DFT results

| Crystal | Symmetry | Case | Functional | Result |
|---|---|---|---|---|
| CuAu-ordered GaAs<sub>0.5</sub>P<sub>0.5</sub> | - | - | PBEsol | v<sub>t</sub> (polycrystal) 3.173 km/s; elastic Debye temperature θ<sub>D</sub> 377.9 K |
| rhombohedral NaNCO | R3m, #160 | +0.5% biaxial strain in the (0001) plane | LDA | electron band mass 0.64 m0 |
| trigonal ordered ZnS<sub>0.5</sub>Se<sub>0.5</sub> | P3m1, #156 | -1.5% biaxial strain in the (0001) plane | PBEsol | v<sub>t</sub> (polycrystal) 2.492 km/s; elastic Debye temperature θ<sub>D</sub> 304.9 K |
| GaAlAs2 | P3m1 | +3.6% uniaxial strain along [0001], other dimensions held | GFN1-xTB (tight binding) | strain energy 10.54 meV per atom; uniaxial stress (tension positive) 3.928 GPa |